Measurements on SiO2 (amorphous) find a band gap of 8.9 eV (approximate). At the r²SCAN level, SiO₂ [Pn3̄m, No. 224] shows a calculated band gap of 5.7 eV.